Calculated properties

r2SCAN meta-GGA gives the (107) facet of Fe2Co3 (I4/mmm) a surface energy of 2.81 J/m².

HSE06 hybrid DFT gives silicocarnotite-type Ca3Y2Si3O12 a calculated least direct gap of 6.50 eV.

r2SCAN meta-GGA predicts that Tm3As2S (Immm) has a bulk modulus of 93 GPa.

r2SCAN meta-GGA predicts that Sr3GdRhO6 (R-3c) (remark: the magnetic order is undecided) has a net moment of 0.64 μB per atom.

r2SCAN meta-GGA gives K2B4O5(OH)4·H2O (P-1) a calculated band gap of 5.92 eV.

r2SCAN meta-GGA predicts that Rh3SnBi2 (Cmcm) has a shear modulus of 50 GPa and a Young's modulus of 132 GPa.

DFT (PBEsol) gives full-Heusler Ni2TiSn a shear modulus of 41 GPa and a Young's modulus of 114 GPa.

r2SCAN meta-GGA gives the (0001) facet of Mg2ZrN2 (P-3m1) (remark: on (0001), next to Mg) a barrier to splitting gaseous H2 in r2SCAN of 0.665 eV, an energy of H2's fragments side by side in r2SCAN of -1.49 eV and a transition-state energy for splitting H2 in r2SCAN of 0.67 eV.

r2SCAN meta-GGA gives FeZn7 (Pm-3) a net moment of 0.00 μB per atom.

r²SCAN, against HSE06's band edges predicts that Ti-site Cr (Cr_Ti) in TiGeO4 (Cmmm) has a defect's donor level, below the conduction-band bottom of 2.04 eV, a defect's acceptor level, above the valence-band top of 1.61 eV and a defect's deepest level, from the nearer band edge of 1.29 eV.

r2SCAN meta-GGA predicts that WSiO5 (Cc) has a bulk modulus of 67 GPa.

r2SCAN meta-GGA predicts that CsHf2Sb3O12 (R-3c) has a volume of 18.2 Å³ per atom.